Calculated properties

We ran vdW-DF-C09 on CuBa2La2O6 (I4/mmm) and found that its average volume per atom is 16.6 Å³ per atom. When ZrSi3C2Ge2 (R3m) is calculated with rev-vdW-DF2, the average volume per atom is 15.2 Å³ per atom.